Relaxed structures from a DFT study of these cases:
- Si on Ga's site with added H near the interface of pseudomorphic Al0.25Ga0.75N on GaN(0001)
- Si on Ga's site near the interface of pseudomorphic Al0.25Ga0.75N on GaN(0001)

They can include metastable forms and reference structures, such as a clean host or a free molecule. Learned potentials proposed many of the starting structures, and made any amorphous part.

A periodic cell (Al20Ga139HN160Si, charge +1, net moment 1 μB), relaxed in r2SCAN:
321
Lattice="12.7344 0 0 0 11.0283 0 0 0 25.7721" pbc="T T T"
N -0.001 1.84 0.712
N 3.183 1.838 0.666
N 6.367 1.841 0.71
N 9.55 1.839 0.664
N 1.59 4.594 0.712
N 4.777 4.595 0.709
N 7.957 4.595 0.711
N 11.143 4.595 0.709
N 3.184 7.354 0.71
N 6.367 7.352 0.665
N 9.55 7.354 0.711
N 12.733 7.352 0.665
N 1.593 10.108 0.711
N 4.774 10.108 0.71
N 7.96 10.108 0.709
N 11.139 10.108 0.711
Ga 1.596 0.922 1.339
Ga 4.769 0.922 1.338
Ga 7.963 0.922 1.338
Ga 11.136 0.922 1.339
Ga 3.183 3.67 1.339
Ga 9.55 3.67 1.339
Ga 1.586 6.437 1.338
Ga 4.78 6.436 1.339
Ga 7.953 6.437 1.34
Ga 11.147 6.436 1.339
Ga -0.001 9.184 1.339
Ga 3.183 9.19 1.35
Ga 6.366 9.185 1.339
Ga -0.001 3.676 1.35
Ga 6.366 3.676 1.351
Ga 9.55 9.191 1.351
N 1.593 0.92 3.294
N 4.773 0.92 3.293
N 7.96 0.92 3.292
N 11.14 0.92 3.293
N -0.001 3.676 3.301
N 3.183 3.674 3.293
N 6.366 3.676 3.301
N 9.55 3.674 3.294
N 1.589 6.435 3.293
N 4.777 6.434 3.293
N 7.956 6.434 3.294
N 11.143 6.434 3.294
N -0.001 9.188 3.293
N 3.183 9.19 3.3
N 6.366 9.188 3.294
N 9.55 9.19 3.301
Ga -0.001 1.837 3.931
Ga 3.183 1.838 3.935
Ga 6.367 1.837 3.931
Ga 9.55 1.838 3.934
Ga 1.592 4.596 3.931
Ga 4.774 4.596 3.931
Ga 7.959 4.596 3.932
Ga 11.141 4.596 3.931
Ga 0 7.353 3.934
Ga 3.183 7.352 3.931
Ga 6.366 7.353 3.935
Ga 9.55 7.352 3.932
Ga 1.591 10.11 3.931
Ga 4.775 10.11 3.931
Ga 7.957 10.11 3.931
Ga 11.143 10.11 3.931
N -0.001 1.838 5.888
N 3.183 1.838 5.89
N 6.367 1.838 5.888
N 9.55 1.838 5.89
N 1.592 4.596 5.888
N 4.774 4.596 5.888
N 7.959 4.595 5.888
N 11.142 4.595 5.888
N 0 7.352 5.89
N 3.183 7.352 5.888
N 6.366 7.353 5.89
N 9.55 7.352 5.889
N 1.591 10.109 5.888
N 4.775 10.11 5.888
N 7.958 10.11 5.888
N 11.143 10.11 5.888
Ga 1.591 0.919 6.522
Ga 4.775 0.918 6.523
Ga 7.958 0.919 6.523
Ga 11.142 0.919 6.522
Ga -0.001 3.676 6.522
Ga 3.183 3.677 6.523
Ga 6.366 3.676 6.521
Ga 9.551 3.676 6.521
Ga 1.592 6.434 6.523
Ga 4.774 6.433 6.522
Ga 7.958 6.433 6.522
Ga 11.142 6.433 6.522
Ga -0.001 9.191 6.523
Ga 3.183 9.19 6.523
Ga 6.366 9.192 6.522
Ga 9.55 9.191 6.522
N 1.591 0.919 8.479
N 4.775 0.918 8.481
N 7.958 0.919 8.482
N 11.142 0.919 8.48
N -0.001 3.676 8.483
N 3.184 3.677 8.481
N 6.365 3.676 8.482
N 9.551 3.676 8.48
N 1.592 6.434 8.481
N 4.774 6.433 8.48
N 7.958 6.434 8.481
N 11.143 6.433 8.48
N -0.001 9.19 8.481
N 3.184 9.19 8.484
N 6.367 9.191 8.48
N 9.55 9.192 8.482
Ga 0 1.836 9.111
Ga 3.183 1.838 9.11
Ga 6.366 1.837 9.113
Ga 9.551 1.838 9.11
Ga 1.593 4.596 9.112
Ga 4.774 4.597 9.114
Ga 7.959 4.594 9.107
Ga 11.141 4.596 9.113
Ga 0 7.352 9.111
Ga 3.184 7.35 9.115
Ga 6.364 7.354 9.107
Ga 9.552 7.353 9.108
Ga 1.59 10.11 9.112
Ga 4.777 10.11 9.115
Ga 7.956 10.11 9.115
Ga 11.143 10.11 9.113
N -0.001 1.833 11.071
N 3.184 1.837 11.068
N 6.366 1.837 11.075
N 9.55 1.84 11.07
N 1.595 4.597 11.072
N 4.774 4.599 11.079
N 7.96 4.595 11.069
N 11.139 4.597 11.077
N 3.185 7.348 11.079
N -0.001 7.352 11.071
N 6.364 7.354 11.065
N 9.552 7.352 11.07
N 1.589 10.11 11.072
N 4.78 10.109 11.078
N 7.955 10.109 11.079
N 11.143 10.111 11.076
Ga 1.593 0.919 11.705
Ga 4.773 0.919 11.706
Ga 7.96 0.921 11.704
Ga 11.14 0.921 11.707
Ga 0.002 3.674 11.689
Ga 3.182 3.673 11.704
Ga 6.366 3.677 11.694
Ga 9.548 3.675 11.703
Ga 1.59 6.434 11.707
Ga 4.779 6.436 11.712
Ga 7.955 6.435 11.681
Ga 11.143 6.436 11.704
Ga 0 9.189 11.706
Ga 3.183 9.191 11.695
Ga 6.366 9.185 11.712
Ga 9.55 9.191 11.694
N 0.002 3.673 13.639
N 7.927 6.452 13.643
N 3.184 9.19 13.647
N 1.623 0.935 13.669
N 4.748 0.934 13.673
N 7.989 0.938 13.67
N 11.106 0.939 13.674
N 3.184 3.639 13.669
N 9.54 3.649 13.678
N 6.37 3.681 13.655
N 1.559 6.452 13.675
N 4.818 6.456 13.689
N 11.162 6.456 13.679
N 6.37 9.141 13.689
N 9.547 9.186 13.655
N 12.732 9.155 13.671
Ga 0.001 1.835 14.28
Al 3.184 1.835 14.269
Ga 6.368 1.839 14.28
Al 9.546 1.843 14.269
Ga 1.591 4.593 14.28
Ga 4.769 4.593 14.279
Ga 7.954 4.614 14.258
Ga 11.149 4.591 14.265
Al 6.388 7.34 14.273
Ga 9.532 7.348 14.258
Ga 3.184 7.354 14.28
Al 12.73 7.355 14.269
Ga 1.592 10.109 14.281
Ga 4.775 10.106 14.281
Ga 7.958 10.115 14.28
Ga 11.142 10.11 14.28
N 3.188 1.829 16.165
N 6.377 1.9 16.24
N 9.537 1.865 16.168
N 12.732 1.863 16.239
N 1.563 4.575 16.238
N 4.799 4.577 16.237
N 11.194 4.565 16.215
N 6.511 7.27 16.219
N 3.206 7.385 16.241
N 12.711 7.351 16.168
N 1.624 10.082 16.24
N 4.764 10.072 16.241
N 7.986 10.105 16.239
N 11.093 10.076 16.24
N 7.9 4.728 16.263
N 9.408 7.339 16.263
Ga 1.599 0.915 16.845
Ga 4.778 0.923 16.843
Ga 7.962 0.936 16.85
Ga 11.129 0.923 16.843
Al 0.01 3.665 16.838
Ga 3.179 3.661 16.845
Al 6.35 3.696 16.843
Ga 9.564 3.691 16.849
Ga 1.586 6.433 16.843
Si 7.969 6.428 16.849
Ga 11.141 6.416 16.848
Al 3.188 9.188 16.843
Al 9.526 9.197 16.843
Ga 12.731 9.186 16.848
Ga 4.788 6.418 16.852
Ga 6.388 9.185 16.852
H 9.555 5.514 17.667
N 6.364 3.68 18.726
N 12.732 3.675 18.728
N 7.902 6.466 18.65
N 3.183 9.192 18.731
N 9.545 9.191 18.726
N 1.624 0.939 18.799
N 4.744 0.94 18.796
N 7.988 0.938 18.801
N 11.106 0.935 18.797
N 3.182 3.637 18.799
N 9.547 3.626 18.814
N 1.559 6.453 18.797
N 4.804 6.451 18.796
N 11.185 6.461 18.814
N 0 9.156 18.8
N 6.365 9.156 18.797
Ga 0 1.842 19.409
Al 3.182 1.838 19.407
Ga 6.364 1.843 19.411
Al 9.55 1.822 19.415
Ga 1.585 4.591 19.41
Ga 4.772 4.59 19.413
Ga 7.943 4.577 19.402
Ga 11.159 4.586 19.424
Al 0.014 7.362 19.413
Ga 3.179 7.363 19.41
Al 6.345 7.364 19.389
Ga 9.559 7.374 19.401
Ga 1.598 10.11 19.411
Ga 4.764 10.111 19.41
Ga 7.961 10.111 19.415
Ga 11.14 10.107 19.41
N 3.184 1.838 21.292
N 9.549 1.837 21.297
N 7.923 4.589 21.343
N 6.376 7.347 21.268
N 0.001 7.354 21.296
N 9.539 7.386 21.343
N 6.367 1.879 21.361
N 12.733 1.875 21.362
N 1.558 4.576 21.362
N 4.806 4.577 21.361
N 11.175 4.576 21.367
N 3.185 7.39 21.361
N 1.624 10.091 21.363
N 4.744 10.09 21.361
N 7.99 10.091 21.362
N 11.107 10.088 21.361
Ga 1.598 0.923 21.974
Ga 4.768 0.924 21.974
Ga 7.963 0.924 21.977
Ga 11.136 0.922 21.976
Al 0.002 3.674 21.977
Ga 3.181 3.667 21.974
Al 6.364 3.679 21.97
Ga 9.549 3.669 21.971
Ga 1.586 6.436 21.976
Ga 4.783 6.437 21.968
Ga 7.949 6.439 21.979
Ga 11.149 6.438 21.97
Ga 0 9.185 21.976
Al 3.183 9.191 21.974
Ga 6.366 9.181 21.969
Al 9.548 9.191 21.97
N 1.626 0.94 23.926
N 4.741 0.939 23.925
N 7.992 0.938 23.926
N 11.106 0.939 23.926
N 3.184 3.636 23.925
N 9.547 3.637 23.921
N -0.001 3.676 23.864
N 6.369 3.678 23.858
N 1.557 6.453 23.926
N 4.812 6.455 23.92
N 7.923 6.454 23.923
N 11.174 6.455 23.92
N 6.366 9.147 23.92
N -0.001 9.151 23.926
N 3.183 9.191 23.862
N 9.549 9.187 23.858
Ga 0 1.842 24.535
Al 3.183 1.838 24.542
Ga 6.366 1.844 24.533
Al 9.55 1.838 24.541
Ga 1.587 4.593 24.535
Ga 4.779 4.594 24.532
Ga 7.954 4.593 24.536
Ga 11.145 4.594 24.532
Al -0.001 7.353 24.541
Ga 3.184 7.357 24.533
Al 6.366 7.353 24.543
Ga 9.55 7.357 24.536
Ga 1.596 10.108 24.534
Ga 4.771 10.107 24.532
Ga 7.962 10.105 24.532
Ga 11.137 10.106 24.534

A periodic cell (Al20Ga139HN160Si, charge +2), relaxed in r2SCAN:
321
Lattice="12.7344 0 0 0 11.0283 0 0 0 25.7721" pbc="T T T"
N 3.177 1.834 0.665
N 6.361 1.836 0.708
N 9.544 1.831 0.669
N 12.727 1.833 0.716
N 1.585 4.591 0.714
N 4.771 4.59 0.707
N 7.949 4.591 0.715
N 11.137 4.59 0.709
N 3.178 7.349 0.706
N 6.362 7.347 0.662
N 9.546 7.348 0.705
N 12.726 7.346 0.658
N 1.587 10.103 0.709
N 4.769 10.104 0.706
N 7.955 10.102 0.705
N 11.134 10.102 0.707
Ga 1.592 0.916 1.344
Ga 4.764 0.917 1.341
Ga 7.956 0.915 1.343
Ga 11.13 0.915 1.346
Ga 3.179 3.666 1.343
Ga 9.544 3.665 1.345
Ga 1.58 6.434 1.341
Ga 4.774 6.432 1.341
Ga 7.947 6.434 1.344
Ga 11.142 6.432 1.344
Ga 6.361 9.18 1.341
Ga 12.728 9.178 1.34
Ga 6.358 3.671 1.356
Ga 12.728 3.672 1.355
Ga 3.179 9.186 1.352
Ga 9.544 9.185 1.352
N 1.587 0.918 3.294
N 4.767 0.918 3.292
N 7.954 0.917 3.293
N 11.134 0.917 3.295
N 3.177 3.672 3.293
N 6.36 3.673 3.302
N 9.544 3.672 3.294
N 12.727 3.674 3.301
N 1.583 6.433 3.292
N 4.771 6.432 3.292
N 7.951 6.433 3.294
N 11.138 6.432 3.293
N 3.177 9.188 3.299
N 6.361 9.186 3.292
N 9.544 9.187 3.299
N 12.727 9.185 3.291
Ga 3.178 1.836 3.936
Ga 6.36 1.834 3.933
Ga 9.543 1.835 3.937
Ga 12.728 1.835 3.933
Ga 1.586 4.594 3.932
Ga 4.768 4.594 3.933
Ga 7.953 4.594 3.933
Ga 11.135 4.593 3.934
Ga 3.177 7.35 3.932
Ga 9.544 7.349 3.934
Ga 6.36 7.351 3.936
Ga 12.728 7.35 3.936
Ga 1.585 10.107 3.932
Ga 4.77 10.108 3.931
Ga 7.952 10.107 3.932
Ga 11.137 10.106 3.933
N 3.178 1.838 5.889
N 6.361 1.837 5.888
N 9.544 1.838 5.89
N 12.728 1.838 5.888
N 1.585 4.596 5.888
N 4.768 4.595 5.887
N 7.953 4.595 5.888
N 11.136 4.596 5.888
N 3.177 7.352 5.886
N 6.361 7.352 5.889
N 9.544 7.352 5.888
N 12.728 7.352 5.889
N 1.585 10.109 5.887
N 4.769 10.11 5.886
N 7.952 10.11 5.887
N 11.136 10.109 5.888
Ga 1.585 0.919 6.52
Ga 4.769 0.919 6.521
Ga 7.952 0.919 6.522
Ga 11.136 0.919 6.521
Ga 3.177 3.677 6.521
Ga 6.359 3.676 6.52
Ga 9.544 3.677 6.521
Ga 12.728 3.677 6.521
Ga 1.586 6.434 6.521
Ga 4.768 6.433 6.52
Ga 7.952 6.433 6.521
Ga 11.136 6.433 6.521
Ga 3.177 9.19 6.52
Ga 6.36 9.192 6.519
Ga 9.544 9.191 6.52
Ga 12.728 9.191 6.521
N 1.585 0.923 8.478
N 4.769 0.921 8.48
N 7.952 0.922 8.482
N 11.135 0.922 8.479
N 3.177 3.68 8.48
N 6.359 3.679 8.481
N 9.545 3.679 8.48
N 12.726 3.679 8.483
N 1.585 6.436 8.48
N 4.768 6.435 8.478
N 7.952 6.435 8.48
N 11.136 6.435 8.48
N 3.178 9.192 8.481
N 6.36 9.194 8.478
N 9.543 9.194 8.482
N 12.727 9.193 8.48
Ga 3.177 1.841 9.105
Ga 6.359 1.84 9.109
Ga 9.544 1.841 9.107
Ga 12.728 1.84 9.107
Ga 1.586 4.598 9.107
Ga 4.768 4.599 9.11
Ga 7.953 4.596 9.104
Ga 11.134 4.598 9.11
Ga 3.178 7.354 9.108
Ga 6.358 7.356 9.1
Ga 9.545 7.355 9.104
Ga 12.728 7.355 9.106
Ga 1.585 10.114 9.105
Ga 4.771 10.113 9.108
Ga 7.95 10.112 9.109
Ga 11.136 10.114 9.106
N 3.178 1.843 11.065
N 6.36 1.843 11.074
N 9.543 1.846 11.07
N 12.726 1.841 11.072
N 1.587 4.6 11.071
N 4.768 4.603 11.078
N 7.954 4.598 11.069
N 11.132 4.603 11.079
N 3.18 7.353 11.073
N 6.357 7.358 11.062
N 9.545 7.356 11.07
N 12.727 7.357 11.07
N 1.585 10.117 11.067
N 4.774 10.114 11.073
N 7.948 10.114 11.076
N 11.135 10.117 11.071
Ga 1.587 0.926 11.695
Ga 4.767 0.924 11.697
Ga 7.952 0.926 11.696
Ga 11.134 0.926 11.698
Ga 3.176 3.678 11.697
Ga 6.36 3.682 11.689
Ga 9.541 3.68 11.698
Ga 12.729 3.68 11.687
Ga 1.587 6.437 11.694
Ga 4.772 6.441 11.702
Ga 7.947 6.438 11.671
Ga 11.136 6.441 11.696
Ga 3.177 9.196 11.683
Ga 6.359 9.19 11.701
Ga 9.543 9.197 11.683
Ga 12.729 9.199 11.689
N 12.724 3.683 13.648
N 7.917 6.454 13.64
N 3.179 9.197 13.639
N 1.616 0.947 13.664
N 4.741 0.942 13.668
N 7.981 0.944 13.666
N 11.099 0.945 13.671
N 3.175 3.648 13.667
N 6.367 3.69 13.657
N 9.535 3.656 13.684
N 1.558 6.456 13.664
N 4.81 6.46 13.683
N 11.157 6.466 13.686
N 6.362 9.146 13.682
N 9.54 9.192 13.65
N 12.728 9.172 13.656
Al 0.004 7.373 14.235
Ga 9.516 7.356 14.234
Al 3.179 1.844 14.257
Ga 6.36 1.846 14.268
Al 9.538 1.845 14.258
Ga 12.727 1.841 14.269
Ga 1.585 4.602 14.272
Ga 4.762 4.6 14.27
Ga 7.949 4.62 14.254
Ga 11.138 4.6 14.263
Al 6.377 7.346 14.256
Ga 3.18 7.362 14.266
Ga 1.59 10.12 14.262
Ga 4.769 10.114 14.267
Ga 7.948 10.12 14.263
Ga 11.136 10.116 14.264
N 12.729 7.383 16.131
N 3.184 1.843 16.157
N 6.371 1.908 16.232
N 9.528 1.869 16.162
N 12.718 1.876 16.238
N 1.545 4.584 16.242
N 4.795 4.582 16.233
N 11.161 4.605 16.249
N 6.498 7.274 16.21
N 3.201 7.392 16.232
N 1.627 10.1 16.225
N 4.76 10.081 16.232
N 7.979 10.104 16.227
N 11.084 10.079 16.232
N 7.924 4.74 16.287
N 9.393 7.326 16.263
Ga 11.133 6.482 16.723
Ga 1.599 0.928 16.821
Ga 4.771 0.93 16.831
Ga 7.946 0.933 16.828
Ga 11.118 0.925 16.828
Ga 3.17 3.671 16.836
Al 6.347 3.702 16.836
Ga 9.551 3.692 16.825
Al 12.722 3.678 16.822
Ga 1.582 6.447 16.825
Ga 4.776 6.421 16.839
Si 7.944 6.441 16.829
Ga 0.002 9.213 16.823
Al 3.186 9.197 16.828
Ga 6.378 9.191 16.838
Al 9.515 9.201 16.828
N 7.928 6.445 18.627
N 6.354 3.677 18.721
N 12.721 3.656 18.731
N 11.21 6.696 18.679
N 3.186 9.19 18.719
N 9.539 9.193 18.715
N 1.642 0.944 18.781
N 4.734 0.939 18.787
N 7.95 0.909 18.783
N 11.091 0.942 18.793
N 3.164 3.647 18.794
N 9.49 3.578 18.785
N 4.805 6.446 18.785
N 1.548 6.464 18.786
N 6.359 9.139 18.783
N 0.02 9.221 18.781
H 11.521 5.749 18.875
Ga 0.028 1.773 19.407
Al 3.186 1.847 19.403
Ga 6.346 1.839 19.407
Al 9.489 1.755 19.402
Ga 1.581 4.606 19.42
Ga 4.762 4.59 19.408
Ga 7.921 4.579 19.399
Ga 3.188 7.363 19.401
Al 6.349 7.35 19.374
Ga 9.514 7.386 19.391
Al 0.075 7.467 19.405
Ga 1.625 10.127 19.406
Ga 4.765 10.108 19.402
Ga 7.942 10.092 19.407
Ga 11.132 10.109 19.403
Ga 11.101 4.078 19.594
N 3.179 1.836 21.287
N 9.539 1.831 21.283
N 7.916 4.58 21.338
N 6.377 7.336 21.255
N 9.538 7.369 21.321
N 12.731 7.353 21.273
N 6.362 1.873 21.355
N 12.728 1.867 21.355
N 11.161 4.533 21.403
N 1.547 4.573 21.363
N 4.799 4.573 21.353
N 3.182 7.386 21.351
N 1.624 10.088 21.356
N 4.741 10.084 21.352
N 7.986 10.079 21.352
N 11.101 10.083 21.351
Ga 1.603 0.915 21.982
Ga 4.762 0.916 21.974
Ga 7.948 0.908 21.98
Ga 11.126 0.912 21.98
Ga 9.496 3.642 22.021
Al 0.025 3.653 22.014
Ga 3.18 3.663 21.978
Al 6.35 3.671 21.97
Ga 1.585 6.436 21.977
Ga 4.78 6.433 21.966
Ga 7.941 6.431 21.982
Ga 11.148 6.44 21.954
Al 3.183 9.186 21.972
Ga 6.36 9.17 21.966
Al 9.544 9.183 21.965
Ga 12.732 9.188 21.979
N 9.546 9.177 23.848
N 1.62 0.934 23.925
N 4.735 0.933 23.92
N 7.987 0.929 23.922
N 11.1 0.933 23.923
N 3.178 3.632 23.922
N 9.535 3.626 23.941
N 6.363 3.672 23.854
N 12.732 3.666 23.879
N 1.552 6.448 23.92
N 4.808 6.449 23.913
N 7.919 6.446 23.918
N 11.171 6.442 23.898
N 6.361 9.14 23.912
N 12.728 9.144 23.92
N 3.179 9.185 23.856
Al 3.179 1.833 24.546
Ga 6.36 1.837 24.537
Ga 12.729 1.829 24.549
Ga 1.588 4.59 24.546
Ga 4.774 4.589 24.535
Ga 11.14 4.587 24.541
Al 6.36 7.347 24.544
Ga 9.547 7.348 24.535
Al 12.729 7.346 24.539
Ga 3.181 7.353 24.534
Ga 1.593 10.1 24.538
Ga 4.767 10.101 24.534
Ga 7.956 10.095 24.533
Ga 11.131 10.097 24.536
Al 9.542 1.823 24.555
Ga 7.938 4.589 24.551

A periodic cell (Al20Ga139HN160Si, charge +1, net moment 1 μB), relaxed in r2SCAN:
321
Lattice="12.7344 0 0 0 11.0283 0 0 0 25.7721" pbc="T T T"
N 0.004 1.836 0.715
N 3.188 1.835 0.669
N 6.372 1.839 0.709
N 9.555 1.836 0.665
N 1.595 4.591 0.718
N 4.783 4.592 0.711
N 7.962 4.594 0.711
N 11.148 4.592 0.709
N 0.003 7.349 0.666
N 6.373 7.35 0.664
N 3.19 7.352 0.714
N 9.555 7.352 0.709
N 1.598 10.105 0.716
N 4.78 10.106 0.711
N 7.966 10.105 0.706
N 11.143 10.105 0.711
Ga 1.601 0.919 1.342
Ga 4.775 0.92 1.339
Ga 7.968 0.919 1.337
Ga 11.14 0.919 1.34
Ga 3.189 3.667 1.341
Ga 9.555 3.668 1.339
Ga 1.591 6.434 1.34
Ga 4.786 6.434 1.34
Ga 7.959 6.435 1.34
Ga 11.152 6.434 1.339
Ga 0.002 9.181 1.339
Ga 6.372 9.182 1.338
Ga 0.003 3.673 1.351
Ga 6.372 3.674 1.351
Ga 3.189 9.188 1.352
Ga 9.554 9.188 1.351
N 1.594 0.92 3.296
N 4.774 0.92 3.293
N 7.961 0.92 3.291
N 11.14 0.919 3.294
N -0.001 3.676 3.302
N 3.184 3.674 3.295
N 6.368 3.676 3.3
N 9.551 3.674 3.293
N 1.59 6.435 3.294
N 4.778 6.434 3.294
N 7.958 6.435 3.294
N 11.144 6.434 3.293
N -0.001 9.188 3.294
N 3.184 9.19 3.301
N 6.368 9.188 3.293
N 9.55 9.19 3.301
Ga -0.001 1.837 3.932
Ga 3.184 1.838 3.935
Ga 6.367 1.837 3.93
Ga 9.55 1.838 3.933
Ga 1.592 4.596 3.931
Ga 4.775 4.596 3.93
Ga 7.96 4.596 3.931
Ga 11.142 4.596 3.931
Ga -0.001 7.352 3.934
Ga 3.183 7.352 3.93
Ga 6.367 7.353 3.934
Ga 9.551 7.352 3.932
Ga 1.59 10.11 3.931
Ga 4.776 10.11 3.93
Ga 7.958 10.11 3.93
Ga 11.143 10.11 3.932
N 3.18 1.84 5.889
N 6.364 1.839 5.886
N 9.547 1.841 5.888
N 12.73 1.84 5.888
N 1.588 4.597 5.888
N 4.771 4.597 5.886
N 7.956 4.598 5.888
N 11.139 4.598 5.887
N 3.178 7.354 5.887
N 6.363 7.355 5.889
N 9.547 7.355 5.888
N 12.73 7.354 5.889
N 1.587 10.111 5.888
N 4.771 10.112 5.885
N 7.955 10.113 5.887
N 11.139 10.112 5.888
Ga 1.587 0.921 6.521
Ga 4.771 0.921 6.521
Ga 7.955 0.923 6.521
Ga 11.139 0.922 6.521
Ga 3.179 3.678 6.521
Ga 6.362 3.678 6.518
Ga 9.548 3.679 6.521
Ga 12.729 3.679 6.523
Ga 1.587 6.435 6.522
Ga 4.769 6.435 6.518
Ga 7.955 6.436 6.521
Ga 11.138 6.435 6.522
Ga 3.179 9.193 6.521
Ga 6.362 9.195 6.517
Ga 9.546 9.194 6.521
Ga 12.73 9.192 6.522
N 1.583 0.922 8.479
N 4.768 0.923 8.479
N 7.952 0.927 8.48
N 11.135 0.924 8.479
N 3.176 3.68 8.478
N 6.358 3.68 8.477
N 9.546 3.681 8.479
N 12.725 3.681 8.484
N 1.581 6.437 8.48
N 4.763 6.436 8.475
N 7.95 6.438 8.48
N 11.134 6.437 8.481
N 3.175 9.194 8.481
N 6.358 9.198 8.474
N 9.542 9.197 8.483
N 12.726 9.193 8.48
Ga 3.175 1.841 9.108
Ga 6.358 1.843 9.11
Ga 9.545 1.845 9.111
Ga 12.727 1.841 9.113
Ga 1.585 4.599 9.11
Ga 4.766 4.6 9.109
Ga 7.952 4.596 9.102
Ga 11.134 4.602 9.117
Ga 3.173 7.355 9.11
Ga 6.353 7.36 9.097
Ga 9.544 7.357 9.108
Ga 12.724 7.356 9.114
Ga 1.582 10.113 9.111
Ga 4.767 10.114 9.111
Ga 7.946 10.117 9.107
Ga 11.138 10.117 9.11
N 3.174 1.841 11.065
N 6.355 1.846 11.072
N 12.725 1.841 11.073
N 9.543 1.85 11.071
N 1.585 4.599 11.069
N 4.763 4.602 11.072
N 7.951 4.596 11.062
N 11.13 4.607 11.084
N 3.169 7.354 11.07
N 6.344 7.364 11.052
N 9.537 7.36 11.074
N 12.718 7.355 11.076
N 1.576 10.113 11.072
N 4.766 10.116 11.073
N 7.938 10.123 11.069
N 11.137 10.12 11.071
Ga 1.584 0.923 11.704
Ga 4.764 0.926 11.702
Ga 7.949 0.934 11.7
Ga 11.132 0.929 11.708
Ga 3.173 3.676 11.702
Ga 6.357 3.685 11.692
Ga 9.54 3.686 11.709
Ga 12.728 3.681 11.695
Ga 1.578 6.435 11.703
Ga 4.761 6.44 11.699
Ga 7.929 6.437 11.659
Ga 11.128 6.444 11.717
Ga 3.17 9.195 11.692
Ga 6.353 9.193 11.703
Ga 9.536 9.211 11.675
Ga 12.723 9.193 11.708
N 12.728 3.68 13.645
N 7.878 6.454 13.612
N 3.17 9.194 13.644
N 9.525 9.221 13.628
N 1.615 0.936 13.667
N 4.741 0.942 13.669
N 11.097 0.947 13.676
N 7.979 0.961 13.663
N 3.176 3.639 13.667
N 6.363 3.695 13.655
N 9.535 3.667 13.69
N 1.547 6.447 13.665
N 4.789 6.456 13.67
N 11.13 6.476 13.712
N 6.353 9.152 13.682
N 12.718 9.155 13.676
Ga 9.466 7.383 14.188
Al 3.176 1.836 14.267
Ga 12.73 1.837 14.28
Ga 6.357 1.854 14.276
Al 9.539 1.857 14.272
Ga 1.588 4.593 14.284
Ga 4.758 4.599 14.276
Ga 7.945 4.63 14.258
Ga 11.146 4.602 14.293
Al 6.344 7.349 14.254
Ga 3.167 7.357 14.274
Al 12.73 7.355 14.28
Ga 1.579 10.11 14.285
Ga 4.758 10.116 14.276
Ga 7.934 10.141 14.271
Ga 11.128 10.113 14.274
N 9.025 7.54 16.136
N 0.013 1.824 16.239
N 3.186 1.823 16.164
N 6.364 1.929 16.235
N 9.535 1.883 16.172
N 11.244 4.486 16.243
N 1.58 4.56 16.247
N 4.796 4.578 16.237
N 0.118 7.345 16.169
N 6.382 7.281 16.207
N 3.22 7.394 16.233
N 1.617 10.074 16.243
N 4.741 10.091 16.237
N 11.074 10.062 16.236
N 7.929 10.178 16.23
N 7.919 4.77 16.278
H 9.952 7.079 16.477
Ga 1.61 0.892 16.849
Ga 4.777 0.933 16.843
Ga 11.127 0.921 16.841
Ga 3.192 3.645 16.85
Al 6.352 3.713 16.844
Si 7.81 6.464 16.827
Al 3.182 9.189 16.844
Ga 6.356 9.209 16.844
Al 9.455 9.285 16.836
Ga 7.943 0.982 16.852
Al 0.052 3.604 16.852
Ga 9.581 3.711 16.861
Ga 1.666 6.419 16.86
Ga 4.748 6.413 16.862
Ga 12.726 9.167 16.855
Ga 11.447 6.28 16.954
N 7.92 6.461 18.61
N 0.024 3.649 18.742
N 6.376 3.683 18.725
N 3.192 9.182 18.734
N 9.549 9.182 18.71
N 1.638 0.923 18.805
N 4.754 0.937 18.797
N 7.996 0.943 18.803
N 11.112 0.93 18.796
N 3.198 3.626 18.805
N 9.561 3.645 18.802
N 1.59 6.439 18.814
N 4.816 6.444 18.806
N 0.005 9.138 18.809
N 6.37 9.153 18.789
N 11.25 6.405 18.888
Ga 0.014 1.82 19.419
Al 3.192 1.828 19.414
Ga 6.371 1.846 19.415
Al 9.557 1.833 19.409
Ga 1.603 4.577 19.425
Ga 4.784 4.584 19.421
Ga 7.96 4.586 19.386
Ga 9.595 7.348 19.356
Ga 3.2 7.358 19.429
Al 6.364 7.36 19.384
Ga 1.606 10.097 19.417
Ga 4.77 10.108 19.411
Ga 7.965 10.109 19.412
Ga 11.144 10.097 19.406
Ga 11.18 4.547 19.454
Al 0.049 7.35 19.453
N 3.195 1.831 21.298
N 9.559 1.835 21.292
N 7.936 4.586 21.333
N 6.392 7.342 21.263
N 0.027 7.352 21.325
N 9.556 7.376 21.314
N 0.01 1.863 21.37
N 6.377 1.876 21.364
N 1.57 4.567 21.376
N 4.818 4.572 21.366
N 11.188 4.555 21.392
N 3.202 7.386 21.375
N 1.636 10.084 21.369
N 4.754 10.085 21.363
N 8 10.086 21.357
N 11.117 10.081 21.358
Ga 1.61 0.915 21.981
Ga 4.779 0.919 21.978
Ga 7.974 0.919 21.973
Ga 11.142 0.915 21.976
Al 0.016 3.661 21.991
Ga 3.195 3.659 21.982
Al 6.378 3.676 21.969
Ga 9.555 3.662 21.977
Ga 1.606 6.427 21.993
Ga 4.801 6.432 21.972
Ga 7.968 6.436 21.97
Ga 11.163 6.429 21.964
Ga 0.011 9.184 21.986
Al 3.195 9.187 21.981
Ga 6.378 9.175 21.967
Al 9.559 9.179 21.959
N 9.558 9.18 23.849
N 1.635 0.934 23.931
N 4.75 0.935 23.928
N 8.001 0.933 23.923
N 11.113 0.934 23.927
N 3.195 3.631 23.932
N 9.553 3.632 23.925
N 0.011 3.668 23.875
N 6.38 3.675 23.857
N 1.569 6.447 23.939
N 4.824 6.45 23.922
N 7.934 6.45 23.916
N 11.183 6.45 23.918
N 0.007 9.149 23.934
N 6.375 9.143 23.918
N 3.192 9.187 23.868
Ga 0.007 1.834 24.54
Al 3.192 1.833 24.546
Ga 6.376 1.84 24.532
Al 9.556 1.833 24.543
Ga 1.598 4.586 24.543
Ga 4.79 4.59 24.534
Ga 7.962 4.591 24.537
Ga 11.153 4.589 24.532
Al 0.007 7.348 24.542
Al 6.377 7.349 24.541
Ga 3.196 7.354 24.538
Ga 9.56 7.352 24.534
Ga 1.604 10.104 24.54
Ga 4.781 10.103 24.534
Ga 7.972 10.1 24.528
Ga 11.142 10.101 24.534
